Calculated properties

K2SnF6 (P-31m) was studied in r²SCAN+D3(BJ)-ATM, where its total (electronic + ionic) dielectric constant equals 4.7.
LiTaN2 (I-42d, No. 122) was studied in MS-B86bl, where its me* equals 0.53 m_0.
Within MACE-MPA-0 (machine-learned potential), NiPdIn4 (P4/mmm) is found to have a maximum phonon frequency at Γ (simulation cell) of 163.0 cm⁻¹ and an energy relative to the composition-weighted average of PdIn2 and NiIn2 in their Fm-3m forms of 1.575 meV atom⁻¹.
Within HSE06+BSE, rhombohedral BN (+2% equibiaxial strain in (0001)) is found to have an EB of the lowest-lying direct exciton of 0.828 eV, a lowest optically allowed excitonic transition energy of 5.014 eV and a n at 589 nm including e–h interaction of 2.236. As measured, unstrained BN (cubic, F-43m) has a refractive index of 2.12. As measured, unstrained BN (hexagonal, P63/mmc) has an exciton binding energy of 130 meV.
TlInH2S2 (P-1) was studied in rVV10, where its me* equals 0.26 m_0.
Within MACE-MPA-0 (machine-learned potential), AgCu5Sn2 (Amm2) is found to have a V/N of 15.3 Å³ per atom.
ordered Ba0.5Sr0.5IBr (Pmn2_1, No. 31) was studied in PET-OMat-S (machine-learned potential), where its E_form equals -2.11 eV per atom.
BiSF (P6_3mc, No. 186) was studied in PBEsol+SOC, where its V/N equals 21.2 Å³ per atom.